{"compound": "Ag", "space_group": "Fm-3m", "system": "free-standing 1.85 nm thick (100) film, 9 atomic layers", "method": "RPBE on rescaled r²SCAN geometries", "remark": "this method missed its lab check on elements' work functions", "work function [eV]": 4.02}